Task: estimate the GLLB-SC result for In2SeS (P3m1) (at 3 GPa).
Answer: theoretical minimum direct band gap 1.292 eV

Task: estimate the HSE06@PBE result for zinc blende ZnS (F-43m, no. 216).
Answer: theoretical minimum direct band gap 3.407 eV
In the lab, it shows a band gap of 3.66 eV (β).